## ordered Sn0.5Ge0.5Se0.5Te0.5, 2D slab, uniaxial Δa/a0 = -1.6%, with a the shortest lattice vector
rev-vdW-DF2 results
remark: doubtful
valence band maximum below the vacuum level: 4.09 eV

## Bi2Te3, 2D slab
PBE+D3 results
valence band maximum below the vacuum level: 5.44 eV

## MgNiCl4, 2D slab
PBE results
valence band maximum below the vacuum level: 6.98 eV

## PtO2, 2D slab
HSE06@PBE results
valence band maximum below the vacuum level: 8.15 eV

## HfZrSe4, sheet, +1% biaxial strain in its plane
PBE results
valence band maximum below the vacuum level: 5.68 eV

## PtS2, sheet
HSE06 results
valence band maximum below the vacuum level: 7.03 eV

## Cu2WS4, 2D slab
PW91+U results
valence band maximum below the vacuum level: 5.95 eV

## GeBi2Te4, sheet, +3% biaxial strain in its plane
HSE06 results
remark: doubtful: the step to a band edge, which was taken from another method's bands, may not hold here
valence band maximum below the vacuum level: 5.03 eV